Computed values

compound	case	functional	remark	result
interstitial O2 in an amorphous In–Ga–Zn oxide with atomic ratio In:Ga:Zn = 5:1:3	void-adjacent site whose q = 0 configuration is triplet O2 with neither O metal-bound	HSE06 (relaxed in HSE06)	a learned potential made the glass; not checked against measurements, and a related check on crystals missed; one site in one model	effective correlation energy U 0.41 eV
interstitial O2 in amorphous Ga-Zn-O (Ga:Zn = 1:2)	site bordering a void, geometry at charge 0: spin-triplet O2, one O without metal bonds, the other with d(O–Zn) = 2.48 Å	HSE06 (relaxed in HSE06)	a learned potential made the glass; not checked against measurements, and a related check on crystals missed; one site in one model; includes a lasting rearrangement of the glass	effective correlation energy U 0.06 eV
O at an interstitial site in amorphous In-Ga-Zn oxide (In:Ga:Zn = 1:3:2 at. ratio)	site forming a peroxide in charge state 0, one O bonded to Ga (1.87 Å) and Zn (2.05 Å), the other to Zn (2.07 Å) and In (2.14 Å)	DD-PBE0	a learned potential made the glass; not checked against measurements, and a related check on crystals missed; a single hole may be bound too weakly; one site in one model; a lower form of another sort isn't counted	effective correlation energy U -1.28 eV
interstitial H near the Si(001)/Si4O5N2 interface	d = 0.1 Å into Si from interface 1, N-bonded (1) for q = +1, Si-bonded (1) for q = -1	DFT-HSE06	one site in one model; this method missed its lab check	effective correlation energy U (charge 0) -0.60 eV
N-for-O substitution in amorphous In-Ga oxide with 1 In to every 2 Ga	O site originally coordinated by three Ga atoms at 1.87, 1.88 and 2.04 Å	DFT-HSE06	a learned potential made the glass; not checked against measurements, and a related check on crystals missed; a single hole may be bound too weakly; one site in one model	effective correlation energy U -0.04 eV
amorphous InGaZnO4 with one O atom replaced by N	O site originally coordinated by Ga (2.02 Å) and three In (2.11, 2.16 and 2.29 Å)	DFT-HSE06	a learned potential made the glass; not checked against measurements, and a related check on crystals missed; a single hole may be bound too weakly; one site in one model; includes a lasting rearrangement of the glass	effective correlation energy U -0.42 eV
O-vacancy defect near the Al2O3–4H-SiC(0001) interface	1.8 Å into amorphous Al2O3 from interface 2 (C face, (000-1), of 4H-SiC), site bonded to 3 Al	DFT-HSE06	one site in one model; not converged with the cell's size; this method missed its lab check	effective correlation energy U (charge -1) 0.48 eV
interstitial O2 in amorphous In-Zn-O (In:Zn = 5:1)	void-adjacent site whose q = 0 configuration is triplet O2 with neither O metal-bound	HISS	a learned potential made the glass; not checked against measurements, and a related check on crystals missed; one site in one model; includes a lasting rearrangement of the glass	effective correlation energy U 0.24 eV